Calculated properties

Crystal; Space group; Method; Shear modulus (Hill average) [GPa]; Young's modulus (Hill average) [GPa]; Poisson's ratio (Hill average); Longitudinal speed of sound in a polycrystal [km/s]; Transverse speed of sound in a polycrystal [km/s]; Elastic Debye temperature [K]; observed
ordered Nb0.25Ta0.75; Cmmm; SevenNet-l3i5 (machine-learned potential); 16.68; 48.61; 0.457; 3.840; 1.077; 138.6; Nb0.25Ta0.75 (alloy, Im-3m): Debye temperature = 260 K